DFT results

Q: What does r²SCAN give for a sheet of W2Mo3Se10?
A: The ionization energy is 5.5 eV.